Computed values

crystal; space group; theory; remark; result; experiment
Y2Au5F21; P2/c, monoclinic; r2SCAN; -; distance to the next valence band 0.00 eV; -
CeTiV2O6; P1; HSE06; -; "sizes of the largest moments within atomic spheres (V) 2.11 μB; sizes of the largest moments within atomic spheres (Ce) 0.94 μB"; -
Zr4PN2; Cmcm, orthorhombic; r2SCAN; -; "nearest neighbours (Zr–N) 2.22 Å; nearest neighbours (Zr–P) 2.59 Å"; -
LiBaSbSe3; Pbam, orthorhombic; r²SCAN+rVV10; -; energy of formation -1.31 eV/atom; -
Sb2TeSe2; R-3m; r²SCAN+rVV10; -; "electrons per atom (filled shells, Sb 5s) 1.9; band centre from the valence band top (filled shells, Sb 5s) -8.80 eV; electrons per atom (filled shells, Sb 5p) 2.6; electrons per atom (filled shells, Te 5s) 1.8; band centre from the valence band top (filled shells, Te 5s) -11.22 eV; electrons per atom (filled shells, Te 5p) 4.4"; -
Ca2Au17; R-3m; r2SCAN; -; states at the Fermi level 0.23 per eV per atom; -
SnVSe4; C2/m; HSE06; -; calculated band gap 0.00 eV; -
InCrS3; Cmc21, orthorhombic; HSE06; -; calculated band gap 1.97 eV; -
Hf2Zr2O; P4/mmm, tetragonal; r2SCAN; -; "absorption of a small sphere in water (400 to 700 nm) 13 μm²/μm³; absorption of a small sphere in water (700 to 1350 nm) 4.9 μm²/μm³"; -
Zr3TaMn8; Cm, monoclinic; r2SCAN; -; bulk modulus 82 GPa; -
Tl4VSe4; I-42m, tetragonal; r²SCAN+rVV10; -; calculated whole band gap of the insulating spin 1.80 eV; -
PmGdV2O8; I-4m2, tetragonal; HSE06; 4f levels left out; calculated least direct gap 4.49 eV; -
BaTiO3; P63/mmc; r²SCAN shifted to the HSE06 gap; -; "refractive index at long wavelengths 2.18; electronic permittivity 4.74; refractive index at 589 nm 2.25; birefringence at long wavelengths 0.075; birefringence at 589 nm 0.086; Abbe number 21"; BaTiO3 (P4mm): refractive index = 2.365 (at 546 nm), electronic permittivity = 5.76 (approximate, square of visible refractive index 2.4), size of the birefringence = 0.097 (single crystal, at 450 nm)
Sr2MnAlTe5; Cmc21, orthorhombic; r²SCAN+rVV10; -; bulk modulus 26 GPa; -
6H-perovskite Ba3CoSb2O9; -; r²SCAN+U; -; "electron density of states mass 0.38 m_e; effective density of conduction states at 300 K 5.8e+18 per cm³; distance to the next conduction band of its spin 0.55 eV; hole mass 8.0 m_e; hole density of states mass 9.0 m_e; effective density of valence states at 300 K 6.8e+20 per cm³"; -
MgPd6Au5; Immm, orthorhombic; r2SCAN; -; energy of formation -0.25 eV/atom; -